Computed values

compound  symmetry  case  functional  near-Fermi-level density of states (DOS, window half-width ≈ 0.4 eV) [states/eV per atom]
rhodium selenide Rh$_3$Se$_8$  R-3  gallium dopant on a rhodium site (Ga$_{Rh}$), 1 in 9  r2SCAN-L  0.369